Formula; Space group; Method; Bulk modulus [GPa]
triclinic Si₃GeTe₄I₄; P1; PET-MAD-S 1.6+D3(BJ) (machine-learned potential); 16